Calculated properties

| compound | symmetry | case | functional | remark | result |
|---|---|---|---|---|---|
| α-cristobalite SiO2(101) with 4.9 single silanols per nm² | - | O atom (in Cl2HO3Si; bonded to O and Si) of the adsorbed product of the step O-SiHCl2* + O3 → O-SiCl2(OOOH)* (earlier: SiHCl3 binds at O-H and loses Cl as HCl), coverage 0.61 per nm² | HSE06 ΔSCF on r2SCAN+rVV10 geometries | not checked against measurements; the product may have lower forms | O 1s core-level shift (CLS) from O bonded to O in the free O3 molecule -2.71 eV |
| gaseous methanol (MeOH) | - | O atom (bonded to H and C), in the isolated-molecule limit | all-electron r2SCAN ΔSCF on r2SCAN+rVV10 geometries | - | shift in O 1s core ionisation energy relative to oxygen attached to 2 H in H2O gas -0.79 eV |
| amorphous In-Ga-Zn-O (In:Ga:Zn = 1:3:6) | - | O atom (of a hydroxyl; neighbours Zn at 2.01 Å (which has 4 O), Zn at 2.01 Å (4 O), Ga at 2.03 Å (5 O); H at 0.997 Å; 1.0 Å from the defect) at interstitial H (charge +1; as a hydroxyl; nearest metals Zn at 2.3 Å, Zn at 2.4 Å, Ga at 2.5 Å, Zn at 2.6 Å and Ga at 2.7 Å) | LAK ΔSCF on r2SCAN geometries | a learned potential made the glass; without the cell's charged background, about 0.2 eV higher per unit of positive charge | O 1s chemical shift in binding energy, referenced to the average of all O sites in the defect-free film 1.11 eV |
| amorphous In-Ga-Zn-O (In:Ga:Zn = 2:1:2) | - | O atom (neighbours Ga at 1.87 Å (which has 4 O), Zn at 2.01 Å (5 O), In at 2.16 Å (5 O); 2.61 Å from the defect) at interstitial H (charge -1; as H on metal; nearest metals Zn at 1.6 Å, Ga at 1.8 Å, In at 2.8 Å, In at 3.1 Å and In at 3.3 Å) | LAK ΔSCF on r2SCAN geometries | not checked against measurements; a learned potential made the glass; usually not the lowest form at this charge; without the cell's charged background, about 0.2 eV higher per unit of positive charge | O 1s chemical shift in binding energy, referenced to the average of all O sites in the defect-free film -0.82 eV |
| amorphous Ga-Zn-O with Ga:Zn = 2:1 | - | O atom (neighbours Ga at 1.83 Å (which has 4 O), Ga at 1.85 Å (5 O), Ga at 1.98 Å (4 O); 2.53 Å from the defect) at interstitial H (charge -1; as H on metal; nearest metals Ga at 1.6 Å, Ga at 2.5 Å, Zn at 2.6 Å, Ga at 2.9 Å and Ga at 3.1 Å) | r2SCAN ΔSCF | not checked against measurements; a learned potential made the glass; usually not the lowest form at this charge; without the cell's charged background, about 0.2 eV higher per unit of positive charge | O 1s chemical shift in binding energy, referenced to the average of all O sites in the defect-free film -0.16 eV |
| HfO2/SiO2 on Si0.75Ge0.25(001) strained to Si | - | O atom (bonded to 2 Si at 1.61 to 1.64 Å with an angle of 145°; 3.5 Å from the defect's centre; 1.0 Å into the amorphous SiO2 from the Si0.75Ge0.25/SiO2 interface at the channel's upper face) at an O vacancy with added H and OH (charge 0; 0.2 Å into the amorphous SiO2 from the Si0.75Ge0.25/SiO2 interface at the channel's upper face) in a stack | r2SCAN ΔSCF on HSE06 geometries | atoms' shifts narrowly missed their lab check; one small model of the interface; the alloy is an ordered stand-in | O 1s core-level shift relative to the same atom in the defect-free structure 0.15 eV |
| a-HfO2 on monolayer WSe2 | - | O atom (bonded to 2 Hf at 1.93 to 1.98 Å with an angle of 109°; 3.0 Å from the defect's centre; 1.2 Å into the amorphous HfO2 from the interface) at an O dangling bond (backed by one Hf) with Cl in place of the O (charge 0; 1.2 Å into the amorphous HfO2 from the interface) in a stack | r2SCAN ΔSCF on HSE06+D3(BJ) geometries | atoms' shifts narrowly missed their lab check; one small model of the interface | core-level shift (CLS) of O 1s from its mean binding energy inside the pristine (defect-free) amorphous HfO2 -0.93 eV |
| Si0.5Ge0.5(100)(2×1) surface with one chlorine atom bonded to each end of every dimer | - | O atom (bonded to Si and Ge of the surface) of reacted O3 (split into 2 × O (on Si) and O (on Ge and Si)), surface coverage 0.82 nm⁻² | PBEsol ΔSCF on r2SCAN+rVV10 geometries | not checked against measurements; one random arrangement of the alloy; other products may be lower | O 1s core-level shift (CLS) from O bonded to O in the free O3 molecule -5.18 eV |
| MgO | - | B_Mg–V_Mg center, charge -1, atom: O with 1 B at 1.46 Å and 4 Mg at 2.11 to 2.27 Å, 1.5 Å from the defect | PBEsol ΔSCF on r2SCAN geometries | such values missed their lab check | O 1s binding energy shift with respect to the pristine bulk 1.15 eV |
| amorphous In-Ga-Zn oxide (In:Ga:Zn = 2:1:3) | - | O atom (neighbours In at 2.16 Å (which has 6 O), In at 2.17 Å (6 O), In at 2.19 Å (5 O), In at 2.20 Å (5 O); 2.98 Å from the defect) at an O vacancy (charge +2; the missing O was bonded to 2 In and 2 Zn; nearest metals In at 2.3 Å, In at 2.6 Å, Zn at 2.7 Å, Zn at 3.0 Å and Zn at 3.1 Å) | r2SCAN ΔSCF | not checked against measurements; a learned potential made the glass; without the cell's charged background, about 0.2 eV higher per unit of positive charge | O 1s chemical shift in binding energy, referenced to the average of all O sites in the defect-free film 0.47 eV |
| monoclinic ZrO2 | P21/c | Cu_Zr center, charge -1, atom: O with 1 Cu at 1.82 Å and 2 Zr at 2.06 to 2.19 Å, 1.8 Å from the defect | PBEsol ΔSCF on r2SCAN geometries | such values missed their lab check; the ground state's spin is unsure; less sure, as charge may have moved towards the hole | O 1s binding energy shift with respect to the corresponding site in the pristine bulk -0.16 eV; O 1s core-level binding energy shift relative to the average over O sites in the perfect crystal -0.38 eV |
| amorphous In-Zn-O with In:Zn = 1:3 | - | O atom (of those within 4 Å) whose 1s level changes most at an O vacancy holding one H (charge +1) | HSE06 ΔSCF on r2SCAN geometries | not checked against measurements; a learned potential made the glass; without the cell's charged background, about 0.2 eV higher per unit of positive charge; some sites aren't minima in HSE06; some sites include a lasting rearrangement of the glass | mean O 1s binding energy of 21 sites minus that of all O atoms in the defect-free film 0.22 eV; minimum ΔEB(O 1s) over 21 sites, referenced to the mean for O in the defect-free film -0.50 eV; O 1s core-level shift (CLS) from the mean O 1s BE of the defect-free film, maximum across 21 sites 0.60 eV; relative O 1s binding energy (O mean in the defect-free film set to zero), mean across the 4 sites with 2 In + 2 Zn coordination 0.21 eV; relative O 1s binding energy (O mean in the defect-free film set to zero), mean across the 10 sites with 1 In + 3 Zn coordination 0.24 eV; mean O 1s core-level binding-energy shift over the 4 sites bonded to 4 Zn (relative to the O mean in the defect-free film) 0.30 eV |
| hydroxyl-terminated hexagonal La2O3(0001) with a surface OH density of 10.0 nm⁻² | - | surface O atom (bonded to 3 La, and to C of the adsorbate; 0.3 Å below the adsorbate-free surface's top heavy atom) beside intact adsorbed acetylacetone (enol), surface coverage 0.83 nm⁻² | r2SCAN ΔSCF on r2SCAN+rVV10 geometries | its lab check passed, but had no case like this; one of several forms of this termination; the surface is metastable, as it has a lower form; the substrate's O line converged slowly; at best metastable, as a reacted form is lower; a bond of the surface opens; a little less sure, as it converged slowly | O 1s binding energy shift relative to the substrate peak 1.86 eV; O 1s final-state shift vs. the substrate line 0.89 eV |
| amorphous In-Zn-O with In:Zn = 1:2 | - | O atom (of a hydroxyl; neighbours In at 2.17 Å (which has 5 O), In at 2.33 Å (6 O), In at 2.34 Å (5 O); H at 0.970 Å; 0.97 Å from the defect) at interstitial H (charge +1; as a hydroxyl; nearest metals In at 2.5 Å, In at 2.5 Å, In at 2.6 Å, In at 2.7 Å and In at 3.5 Å) | LAK ΔSCF on r2SCAN geometries | a learned potential made the glass; includes a lasting rearrangement of the glass; without the cell's charged background, about 0.2 eV higher per unit of positive charge | O 1s chemical shift in binding energy, referenced to the average of all O sites in the defect-free film 1.97 eV |
| HfO2-covered Si(001) | - | O atom (bonded to 1 H at 0.96 Å and 2 Hf at 2.13 to 2.18 Å; bonded to the added H; 2.3 Å into the amorphous HfO2 from the interface) at an O vacancy with added H (charge +1; 1.7 Å into the amorphous HfO2 from the interface) in a stack | PBEsol ΔSCF on HSE06 geometries | atoms' shifts narrowly missed their lab check; one small model of the interface; atoms move off their sites; the passivant doesn't stay bonded at the defect | core-level shift (CLS) of O 1s from its mean binding energy inside the pristine (defect-free) amorphous HfO2 1.62 eV; initial-state term of the O 1s XPS chemical shift, measured from the mean peak position within the amorphous HfO2 layer of the model without the defect 1.09 eV; screening contribution to the O 1s binding-energy shift with respect to the average inside the a-HfO2 without the defect 0.53 eV |
| amorphous In-Ga-O with In:Ga = 1:5 | - | O atom (neighbours Ga at 1.79 Å (which has 4 O), Ga at 1.84 Å (4 O), Ga at 1.95 Å (6 O); 3.03 Å from the defect) at an O vacancy holding one H (charge +1; as H on metal; the missing O was bonded to 4 Ga; nearest metals Ga at 1.9 Å, Ga at 2.1 Å, Ga at 2.5 Å, Ga at 2.7 Å and Ga at 3.0 Å) | HSE06 ΔSCF on r2SCAN geometries | not checked against measurements; a learned potential made the glass; the structure isn't a minimum in HSE06; includes a lasting rearrangement of the glass; without the cell's charged background, about 0.2 eV higher per unit of positive charge | O 1s chemical shift in binding energy, referenced to the average of all O sites in the defect-free film -0.04 eV |